First-principles data

Crystal, Functional, Remark, Static relative permittivity εr
"amorphous germanium-tellurium-sulfur (35 at.% Ge, 15 at.% Te and 50 at.% S)", r²SCAN, a learned potential made the glass, 9.58
a-Si18.7B12.7Ba6O62.5, r²SCAN, a learned potential made the glass, 5.68
a-Hf22.9Al10.5Ba6.8O42.4N17.3, r²SCAN, a learned potential made the glass, 15.9
amorphous Ge18As12Se45S25, r²SCAN, a learned potential made the glass, 7.56
"amorphous germanium-antimony-selenium (31 at.% Ge, 7 at.% Sb and 62 at.% Se)", r²SCAN, a learned potential made the glass, 11.7
"amorphous germanium-silicon-selenium (26 at.% Ge, 33 at.% Si and 41 at.% Se)", r²SCAN, a learned potential made the glass, 11.6
"amorphous germanium-tellurium-selenium (21 at.% Ge, 13 at.% Te and 66 at.% Se)", r²SCAN, a learned potential made the glass, 9.66
a-Sn15.8In12.2Ga8.8O63.2, r²SCAN, a learned potential made the glass, 15.4
a-Sn18.7Zn9.9In9.6O61.8, r²SCAN, a learned potential made the glass, 15.0
a-Ta19Zr8.3Si1.8Ba1.5O69.3, r²SCAN, a learned potential made the glass, 18.1
a-Pb17.7La12Te11.5O58.8, r²SCAN, a learned potential made the glass, 16.9
"amorphous tin-germanium-tellurium-selenium (11 at.% Sn, 24 at.% Ge, 27 at.% Te and 38 at.% Se)", r²SCAN, a learned potential made the glass, 22.9
a-Al20.8Hf13.5Ta2.2O63.6, r²SCAN, a learned potential made the glass, 14.2
"amorphous silicon-arsenic-selenium (39 at.% Si, 15 at.% As and 46 at.% Se)", r²SCAN, a learned potential made the glass, 9.04
a-Sn25.2In8Ga1.7O65, r²SCAN, a learned potential made the glass, 14.0
amorphous In46Zn35W19 oxide, r²SCAN, a learned potential made the glass, 17.5